When P diffusion along the Σ3(111)[1-10] symmetric tilt GB in fcc Ir is calculated with RPBE (remark: the same calculation in r2SCAN missed its lab check), the P–V pair migration energy along [1-10] (Ir sites) is 1.47 eV and the P–V pair migration energy along [11-2] (Ir sites) is 1.47 eV.